DFT results

Task: estimate the HSE06 ΔSCF result for a C atom (bonded to 1 H at 1.10 Å and 3 Si at 1.90 to 2.15 Å; 2.2 Å from the defect's centre; 0.9 Å into the amorphous SiO2 from the interface at the Si face (0001) of 4H-SiC) at an O vacancy (charge +1; spin moment 1 μB; 2.0 Å into the amorphous SiO2 from the interface at the Si face (0001) of 4H-SiC) in a stack of N-incorporated SiO2 on the polar surfaces of 4H-SiC (remark: atoms' shifts narrowly missed their lab check; one small model of the interface; the mean of any spin-split line; atoms move off their sites; the carrier is trapped on other atoms nearby; includes this model's interface dipole).
Answer: C 1s core-level shift (CLS) referenced to the average binding energy inside the 4H-SiC with the defect absent 0.86 eV